Computed values

MgZnTi2O6 (space group R3) / PET-OMat-S (machine-learned potential) / ΔE_mix vs. R-3 ZnTiO3 and R-3 MgTiO3 -2.580 meV atom⁻¹